| crystal | symmetry | case | experiment | theory | remark | result |
|---|---|---|---|---|---|---|
| β-PtO2 | Pnnm | - | - | r2SCAN | - | cell volume per atom 10.7 Å³ per atom |
| orthorhombic Be3Se2Te | Imm2, #44 | - | - | r2SCAN+rVV10 | - | calculated density 4.61 g/cm3; energy relative to the most stable decomposition products 29 meV per atom; atomization energy per atom 4.01 eV atom⁻¹ |
| CaPoO3 | Pnma | - | - | r2SCAN | - | formation energy of the most stable exchange antisite pair 1.63 eV |
| orthorhombic Nb9O16Rb4 | Fmm2, #42 | (100) surface | - | r2SCAN | - | work function Φ 2.18 eV |
| tetragonal As8K2Mg7Sn2 | P-4m2, #115 | - | - | r2SCAN+rVV10 | - | heat of formation -0.61 eV atom⁻¹ |
| orthorhombic Ni7Zn3 | Cmmm, #65 | - | - | r2SCAN | - | heat of formation -0.12 eV atom⁻¹ |
| trigonal Cu3In2Pd | P-3m1, #164 | - | - | r2SCAN | - | calculated density 9.61 g/cm3; energy relative to the most stable decomposition products 100 meV per atom; atomization energy per atom 3.57 eV atom⁻¹; density of states at the Fermi level 0.24 per eV per atom |
| monoclinic Cd7Mg8PoTe32Zn16 | Cm, #8 | no spin | - | HSEsol | - | calculated density 5.31 g/cm3 |
| tetragonal As4CoO32Pr8V3 | I-42m, #121 | - | - | r2SCAN | 4f moments left out | magnetization M 0.08 Bohr magnetons per atom |
| cubic AsCuMg | F-43m, #216 | - | - | r2SCAN | - | heat of formation -0.40 eV atom⁻¹ |
| trigonal Cd2Li4P2Se | P-3m1, #164 | - | - | a fit to the RPA's screening (on r2SCAN's bands) | - | reciprocal screening length 1.17 Å⁻¹ |
| triclinic FeMo15S31Ti | P1, #1 | - | - | r2SCAN | the magnetic order is undecided | magnetization M 0.06 Bohr magnetons per atom |
| rhombohedral Cl3Tl | R-3c, #167 | - | - | r2SCAN+rVV10 | - | modulus of rigidity (G) 14 GPa; Young's modulus 36 GPa |
| orthorhombic B3FN2O | Pnma, #62 | - | - | r2SCAN+D4 | - | heat of formation -1.95 eV atom⁻¹ |
| orthorhombic Cu7Se4 | Pnma, #62 | - | - | r2SCANh | - | computed energy band gap 0.00 eV |
| tetragonal As2BFe3Mn | P42/m, #84 | - | - | r2SCAN | - | magnetization M 1.43 Bohr magnetons per atom |
| Ca12Al14O33 | I-4 | - | Ca12Al14O33 (I-43d): band gap 7.0 eV (stoichiometric insulating C12A7, approximate) | HSE06 | - | computed smallest valence-to-conduction band separation at the same k-point 3.17 eV |
| AlZr3Si2Te3 | Pmmn | - | - | r2SCAN+rVV10 | - | calculated density 6.38 g/cm3; energy relative to the most stable decomposition products 57 meV per atom; atomization energy per atom 5.16 eV atom⁻¹; density of states at the Fermi level 0.38 per eV per atom |
| tetragonal BaTc28Ti30 | P4/mmm, #123 | - | - | r2SCAN | - | calculated density 7.56 g/cm3; energy relative to the most stable decomposition products 38 meV per atom; atomization energy per atom 5.86 eV atom⁻¹; density of states at the Fermi level 0.78 per eV per atom |
| tetragonal LiYO2 | I41/amd | - | - | r2SCAN | - | heat of formation -3.14 eV atom⁻¹ |
| tetragonal AlInK2Se4 | I-42m, #121 | - | - | r2SCAN+rVV10 | - | mean specific surface energy of the Wulff polyhedron 0.41 J/m2; relative area of the most exposed facet family in the Wulff construction 35 %; equilibrium morphology flatness 1; equilibrium crystal shape (ECS) elongation 1.94; ECS sphericity 0.90; formation energy ΔEf for a 5 nm crystallite -1.120 eV atom⁻¹ |
| hexagonal KNb2PS2 | P63/mmc, #194 | - | - | r2SCAN | - | calculated density 4.75 g/cm3; energy relative to the most stable decomposition products 23 meV per atom; atomization energy per atom 5.12 eV atom⁻¹; density of states at the Fermi level 0.20 per eV per atom |
| hexagonal Al3Co | P63/mmc, #194 | (0001) surface, no spin | - | r2SCAN | - | work function Φ 3.65 eV |
| orthorhombic FeGe3Mn2 | Cmmm, #65 | - | - | r2SCAN | - | magnetization M 1.03 Bohr magnetons per atom |
| Pd2Cu10AgAu11 | P4/mmm | - | - | r2SCAN | - | bulk elastic modulus 156 GPa |
| monoclinic Mg2O8Si3 | C2/m, #12 | - | - | r2SCAN | - | cell volume per atom 9.0 Å³ per atom |
| triclinic Ni7PdSi8 | P-1, #2 | (-111) surface, no spin | - | r2SCAN | - | work function Φ 4.60 eV |
| monoclinic AlCsS3 | P21/c, #14 | - | - | HSE06 | - | computed energy band gap 3.72 eV |
| pyrophanite (MnTiO3) | R-3 | - | - | HSE06 | - | computed energy band gap 3.70 eV |
| Hf3PtSb7 | Pnma | - | - | r2SCAN | - | bulk elastic modulus 100 GPa |
| monoclinic AlHO4Te | P21/m, #11 | (001) surface | - | r2SCAN+D4 | - | ionisation energy 5.72 eV |
| tetragonal CuLiTe2Zn | P-4m2, #115 | (112) surface | - | r2SCAN | - | surface formation energy 0.26 J/m2 |